DFT results

Formula & Symmetry & Case & Method & Result \\
\hline
hexagonal MgCo$_{6}$Ge$_{6}$ & No. 191 & (10$\bar{1}$0)-plane biaxial strain: -1% & SevenNet-0 (machine-learned potential) & energy relative to the unstrained cell 2.151 meV/atom; mean in-plane stress, positive in tension -2.672 GPa \\
trigonal HfS$_{2}$ & No. 164 & using the HfSe$_{2}$ cell parameters & r²SCAN & hole mass (harmonic mean over directions) 0.978 m_e \\
orthorhombic La$_{2}$Pd$_{2}$GaAs & No. 44 & using the La$_{2}$Ni$_{2}$GaAs cell parameters & GGA-PBEsol & density of states within about 0.2 eV of the Fermi level 0.538 states/eV per atom \\
half-Heusler YNiBi & No. 216 & - & SevenNet-0 (machine-learned potential) & volume 22.9 Å³ per atom \\